r2SCAN gives monoclinic molybdenum diphosphide (MoP$_{2}$) (C2/m) a density of states within about 0.2 eV of the Fermi level of 0.224 states/eV per atom.
HSE06 gives hexagonal Ni$_{3}$Sn (+1.6% biaxial strain in the (10-10) plane, other dimensions held) (remark: without LO-TO splitting) a top optical phonon of 244 cm⁻¹.
r2SCAN gives monoclinic CuHg$_{2}$GaSe$_{3}$S (Cm) a volume of 24.6 Å³ per atom.
PBEsol gives LuCoH6 (R-3m) (+2.25% biaxial strain in the (0001) plane, other dimensions held) an energy relative to the unstrained cell of 5.091 meV/atom and a mean in-plane stress, positive in tension of 5.132 GPa.